crystal  system  method  remark  result
amorphous In-Ga-Zn-O (In:Ga:Zn = 1:2:1)  Ga atom (bonded to 5 O; 3.66 Å from the defect) at an O vacancy (charge 0; the missing O was bonded to 2 In, 1 Ga and 1 Zn; nearest metals Zn at 1.7 Å, In at 2.1 Å, In at 2.1 Å, Ga at 2.5 Å and In at 3.3 Å)  HSE06 on r2SCAN geometries  such values missed their lab check; a learned potential made the glass; the sign means little, as η is near 1  quadrupole interaction constant C_Q of the ⁷¹Ga nucleus 13.8 MHz
non-crystalline In-Ga oxide of metal composition In:Ga = 1:1  Ga atom (bonded to 5 O; to 4 O without the defect; 3.33 Å from the defect) at an O vacancy (charge +2; the missing O was bonded to 2 In and 1 Ga; nearest metals In at 2.3 Å, In at 2.4 Å, Ga at 3.3 Å, In at 3.4 Å and In at 3.6 Å)  r2SCAN  such values missed their lab check; a learned potential made the glass  quadrupole interaction constant C_Q of the ⁷¹Ga nucleus 28.8 MHz; quadrupole asymmetry parameter η 0.58
amorphous In-Ga oxide (In:Ga = 1:2)  Ga atom (bonded to 5 O; 3.87 Å from the defect) at an O vacancy with one H 2.3 Å away (charge -1; as H on metal; the missing O was bonded to 1 In and 3 Ga; the metals nearest to the vacant site are Ga at 1.6 Å, Ga at 1.7 Å, Ga at 2.3 Å, In at 2.7 Å and Ga at 3.3 Å)  HSE06 on r2SCAN geometries  such values missed their lab check; a learned potential made the glass; metals trap two of the electrons, and in HSE06 such forms are almost never as stable as charge +1  quadrupole interaction constant C_Q of the ⁷¹Ga nucleus 12.7 MHz
amorphous In-Ga-Zn-O (In:Ga:Zn = 3:2:1)  Ga atom (bonded to 4 O; 3.65 Å from the defect) at interstitial H (charge +1; as a hydroxyl; nearest metals Ga at 2.4 Å, Zn at 2.7 Å, In at 2.7 Å, Ga at 2.8 Å and In at 3.2 Å)  HSE06 on r2SCAN geometries  such values missed their lab check; a learned potential made the glass  quadrupole interaction constant C_Q of the ⁷¹Ga nucleus 13.1 MHz
non-crystalline Ga-Zn oxide of metal composition Ga:Zn = 5:1  Ga atom (bonded to 5 O; 3.34 Å from the defect) at an O vacancy (charge +2; the missing O was bonded to 2 Ga and 1 Zn; nearest metals Zn at 2.2 Å, Ga at 2.4 Å, Ga at 2.9 Å, Zn at 3.3 Å and Ga at 3.3 Å)  r2SCAN  such values missed their lab check; a learned potential made the glass; includes a lasting rearrangement of the glass  quadrupole interaction constant C_Q of the ⁷¹Ga nucleus -7.3 MHz; quadrupole asymmetry parameter η 0.74
non-crystalline In-Ga oxide of metal composition In:Ga = 1:5  Ga atom (bonded to 6 O at 1.88 to 2.24 Å), defect-free, melt-quenched sample 8  r2SCAN with semicore states  such values missed their lab check; a learned potential made the glass  quadrupole interaction constant C_Q of the ⁷¹Ga nucleus -24.3 MHz
amorphous In-Ga-Zn-O (In:Ga:Zn = 2:1:3)  Ga atom (bonded to 4 O at 1.79 to 1.88 Å), defect-free, melt-quenched sample 4  LAK on r2SCAN geometries  such values missed their lab check; a learned potential made the glass  quadrupole interaction constant C_Q of the ⁷¹Ga nucleus -13.4 MHz
amorphous In-Ga-Zn oxide (In:Ga:Zn = 2:3:1)  Ga atom (bonded to 4 O at 1.83 to 1.86 Å) (the 2nd highest in coupling of 3 such), defect-free, quenched sample 7  LAK on r2SCAN geometries  such values missed their lab check; a learned potential made the glass  quadrupole interaction constant C_Q of the ⁷¹Ga nucleus 11.8 MHz
amorphous In-Ga-Zn-O (In:Ga:Zn = 1:4:1)  Ga atom (bonded to 5 O; 3.49 Å from the defect) at interstitial H (charge -1; as a hydroxyl; nearest metals Zn at 2.4 Å, Ga at 2.4 Å, Ga at 2.4 Å, Ga at 2.5 Å and Ga at 2.7 Å)  HSE06 on r2SCAN geometries  such values missed their lab check; a learned potential made the glass; metals trap two of the electrons, and in HSE06 such forms are almost never as stable as charge +1; includes a lasting rearrangement of the glass  quadrupole interaction constant C_Q of the ⁷¹Ga nucleus -11.0 MHz
Ga2O3 (amorphous)  Ga atom (bonded to 4 O at 1.76 to 1.91 Å), defect-free, melt-quenched sample 5  r2SCAN with semicore states  such values missed their lab check; a learned potential made the glass  quadrupole interaction constant C_Q of the ⁷¹Ga nucleus -26.9 MHz
non-crystalline Ga-Zn oxide of metal composition Ga:Zn = 1:2  Ga atom (bonded to 4 O; 3.34 Å from the defect) at interstitial H (charge +1; as a hydroxyl; nearest metals Zn at 2.4 Å, Zn at 2.5 Å, Zn at 2.6 Å, Zn at 3.2 Å and Zn at 3.2 Å)  r2SCAN  such values missed their lab check; a learned potential made the glass  quadrupole interaction constant C_Q of the ⁷¹Ga nucleus 19.4 MHz; quadrupole asymmetry parameter η 0.50
non-crystalline InGaZnO4 formed by cooling at 3 kelvin per picosecond  Ga atom (neighbours O at 1.75, 1.77 and 1.78 Å; nearest metal Ga at 3.07 Å; 2.72 Å from the defect) at an O vacancy (charge +2; the missing O was bonded to 1 Ga and 2 Zn; nearest metals Zn at 2.2 Å, Ga at 2.7 Å, Zn at 2.8 Å, Zn at 3.0 Å and Ga at 3.5 Å)  LAK on r2SCAN geometries  such values missed their lab check; a learned potential made the glass; includes a lasting rearrangement of the glass  quadrupole interaction constant C_Q of the ⁷¹Ga nucleus 62.2 MHz; quadrupole asymmetry parameter η 0.17
non-crystalline Ga-Zn oxide of metal composition Ga:Zn = 2:1  Ga atom (bonded to 4 O; 2.23 Å from the defect) at interstitial H (charge -1; as a hydroxyl; nearest metals Ga at 2.2 Å, Ga at 2.2 Å, Zn at 2.4 Å, Ga at 2.9 Å and Ga at 3.1 Å)  r2SCAN  such values missed their lab check; a learned potential made the glass; metals trap two of the electrons  quadrupole interaction constant C_Q of the ⁷¹Ga nucleus 15.4 MHz; quadrupole asymmetry parameter η 0.67
amorphous In-Ga-Zn-O (In:Ga:Zn = 1:1:2)  Ga atom (bonded to 4 O; 3.99 Å from the defect) at an O vacancy holding one H (charge +1; as H on metal; the missing O was bonded to 1 Ga and 3 Zn; nearest metals Zn at 1.8 Å, Zn at 1.8 Å, Zn at 2.2 Å, Ga at 2.7 Å and Zn at 3.3 Å)  HSE06 on r2SCAN geometries  such values missed their lab check; a learned potential made the glass; the sign means little, as η is near 1  quadrupole interaction constant C_Q of the ⁷¹Ga nucleus -12.9 MHz
non-crystalline In-Ga oxide of metal composition In:Ga = 2:1  Ga atom (bonded to 4 O at 1.84 to 1.90 Å), defect-free, melt-quenched sample 6  r2SCAN with semicore states  such values missed their lab check; a learned potential made the glass  quadrupole interaction constant C_Q of the ⁷¹Ga nucleus 24.0 MHz